First-principles data

Crystal & Symmetry & Case & expt. & Functional & Remark & Result \\
\hline
Ca1 In1 La1 Sn1 & #216 & - & - & DFT (PBEsol) & - & B0 47 GPa \\
Br4 Fr5 H1 & #87 & - & - & DFT (r2SCAN) & without LO-TO splitting & top zone-centre optical mode 412 cm⁻¹ \\
D022 TaAl3 & I4/mmm & - & density 7.02 g/cm³ (298 K), a = 5.433 Å (D0_22 type, larger face-centred cell) & DFT (r2SCAN) & - & ρ 6.952 g cm⁻³; mean NN distance 2.712 Å; a 3.836 Å; unit-cell parameter c 8.503 Å; mean distance d_avg of the 12 nearest atoms from the Ta site 2.813 Å \\
4H-SnS2 & - & - & - & r2SCAN+D3(BJ) & - & V/N 23 A^3/atom \\
Cs2KMoF6 & Fm-3m & - & - & PBEsol+SOC & - & magnetization M 0.3 Bohr magnetons per atom \\
Nb4 Ni1 & #12 & with the lattice vectors of Nb4Pd & - & MACE-MPA-0 (machine-learned potential) & without LO-TO splitting & top zone-centre optical mode 172 cm⁻¹ \\
O5 Ta2 & #65 & pressurized to 3 GPa & - & SevenNet-0 (machine-learned potential) & without LO-TO splitting & top zone-centre optical mode 837 cm⁻¹ \\
Al1 Ca2 Zn2 & #71 & - & - & DFT (PBEsol) & without LO-TO splitting & top zone-centre optical mode 284 cm⁻¹ \\